DFT results

Within PBEsol, the (11-20) surface of MgPbSSe (P-6m2) (4.0 Å film) is found to have an ionization potential (IP) of 5.42 eV.
Within SevenNet-l3i5 (machine-learned potential), MgCo4Sn6 intermetallic (No. 121) is found to have a cell volume per atom of 18.8 A^3/atom.
Within r²SCAN, the (100) surface of MoNi8 intermetallic (No. 139) (11.2 Å film) is found to have a calculated energy gap of 0.00 eV.
Within PBEsol, Nb3CoRu2Si3 (Amm2) is found to have a DOS near EF (about ±0.4 eV) of 0.749 states/eV per atom.
Within MS0, a substitutional Pb impurity at the Sn site in pirquitasite (Ag2ZnSnS4) (No. 82) (1 in 4) (remark: doubtful: it includes the strain energy of another functional's geometry) is found to have a ΔE_sub of 1.06 eV.
Within LDA, Ca4Co4B3C (No. 107) (remark: doubtful: it includes the strain energy of another functional's geometry) is found to have an alloy formation enthalpy from the P4/nmm parent compounds CaCoC and CaCoB of 0.891 meV per atom.
A substitutional Mn impurity at the Pt site (site 1 of 2) in Ti2CrCoPt2Al2 (No. 115) (1 in 8) was studied in r²SCAN, where its ΔE_sub equals 2.16 eV.
Within LDA, neutral Na on the Y site (site 2 of 2) in sodium yttrium oxide NaYO2 (No. 15) (32-atom cell, from the pure elements) (remark: doubtful: it includes the strain energy of another functional's geometry) is found to have a defect formation energy of 9.10 eV.
The (100) surface of BaIrCu intermetallic (No. 12) (15.9 Å film) was studied in r²SCAN+SOC, where its work function Φ equals 2.44 eV.
Within r²SCAN, the cobalt silver palladium antimonide Co3AgPd2Sb6 (No. 148) is found to have a calculated energy gap of 0.00 eV.
ordered MoS0.5Te1.5 (No. 187) was studied in HSEsol, where its calculated occupied-unoccupied gap equals 0.000 eV.
Within HSE06, a substitutional P impurity at the B site (site 1 of 5) in magnesium boride MgB7 (No. 12) (1 in 56) (remark: doubtful: it includes the strain energy of another functional's geometry) is found to have a ΔE_sub of 3.58 eV.
Within r²SCAN, a neutral Ca interstitial in Ca5InGa2 intermetallic (No. 69) (32-atom cell) is found to have a DOS near EF (about ±0.4 eV) of 0.646 states/eV per atom.
A neutral vacancy on the Ru sublattice (site 1 of 3) in Ti3Ta2NbRu6 intermetallic (No. 107) (24-atom cell, from the pure elements) was studied in optPBE-vdW (remark: doubtful: it includes the strain energy of another functional's geometry), where its defect formation energy equals 1.49 eV.
Sn2Si5C6Ge (No. 8) was studied in LDA, where its DOS near EF (about ±0.4 eV) equals 0.099 states/eV per atom.
The (110) surface of Sc5IrIn4 intermetallic (No. 123) (4.5 Å film) was studied in r²SCAN, where its E_surf equals 1.10 J/m2.